First-principles data

AlIn2P2As (space group I-4m2, tetragonal) by DFT (PBEsol) -> isotropic aggregate VS 2.733 km s⁻¹, elastic Debye temperature θD 313.0 K